DFT results

orthorhombic O6PdPt2Sr in Cmmm, orthorhombic, +1.5% biaxial strain in the (100) plane
functional: SevenNet-0 (machine-learned potential)
ΔE vs. the undeformed cell: 4.488 meV atom⁻¹
average in-plane normal stress (+ tensile, − compressive): 3.728 GPa

cubic F6TiZn in Fm-3m, cubic, -1.5% biaxial strain in the (001) plane
functional: PET-MAD-S 1.6 (machine-learned potential)
ΔE vs. the undeformed cell: 4.950 meV atom⁻¹
average in-plane normal stress (+ tensile, − compressive): -3.786 GPa

monoclinic Pb3Se2Sn3Te4 in C2/m, monoclinic, -1.5% biaxial strain in the (010) plane
functional: r2SCAN meta-GGA
ΔE vs. the undeformed cell: 3.730 meV atom⁻¹
average in-plane normal stress (+ tensile, − compressive): -1.305 GPa

monoclinic As2CdP2Sn2Zn in C2, monoclinic, +3% uniaxial strain along [001], other dimensions held
functional: DFT (PBEsol)
ΔE vs. the undeformed cell: 5.921 meV atom⁻¹
tension-positive uniaxial stress: 2.491 GPa

chalcopyrite As2MgSi in I-42d, tetragonal, +0.8% biaxial strain in the (100) plane
functional: r2SCAN meta-GGA
ΔE vs. the undeformed cell: 0.894 meV atom⁻¹
average in-plane normal stress (+ tensile, − compressive): 0.774 GPa

trigonal As3Ga2In2P in P3m1, trigonal, +3.6% uniaxial strain along [0001]
functional: DFT (PBEsol)
ΔE vs. the undeformed cell: 11.71 meV atom⁻¹
tension-positive uniaxial stress: 4.192 GPa

tetragonal ordered ZnS0.25Se0.75 in I-42m, tetragonal, -1% uniaxial strain along [001]
functional: r2SCAN meta-GGA
ΔE vs. the undeformed cell: 0.358 meV atom⁻¹
tension-positive uniaxial stress: -0.517 GPa

trigonal Al3CuNiPt in P3m1, trigonal, -2.4% uniaxial strain along [1-100]
functional: DFT (PBEsol)
remark: doubtful
ΔE vs. the undeformed cell: 3.349 meV atom⁻¹

cubic Fe3Ge in Pm-3m, cubic, -3% uniaxial strain along [111], other dimensions held
functional: r2SCAN meta-GGA
remark: doubtful
ΔE vs. the undeformed cell: 11.94 meV atom⁻¹

Cd2HfO4 in C2/m, +2.25% biaxial strain in the (001) plane
functional: DFT (PBEsol)
ΔE vs. the undeformed cell: 5.284 meV atom⁻¹
average in-plane normal stress (+ tensile, − compressive): 2.643 GPa

tetragonal Ga4LuTi2 in I4/mmm, tetragonal, +2.4% uniaxial strain along [001]
functional: PET-OMAD-S (machine-learned potential)
ΔE vs. the undeformed cell: 2.738 meV atom⁻¹
tension-positive uniaxial stress: 2.248 GPa

tetragonal Ag2GeMgSe4 in I-4, tetragonal, +1.6% uniaxial strain along [100]
functional: DFT (PBEsol)
ΔE vs. the undeformed cell: 0.517 meV atom⁻¹
tension-positive uniaxial stress: 0.416 GPa